Sn₂SeS (space group #160) by r2SCAN+rVV10 -> ΔEf -0.42 eV/atom
NiRuP (space group F-43m) by r²SCAN -> ΔEf -0.59 eV/atom
LiThBiTe (space group #164) by r2SCAN+D4 -> ΔEf -0.96 eV/atom
KY₂AgTe₄ (space group #63) by r2SCAN+rVV10 -> ΔEf -1.36 eV/atom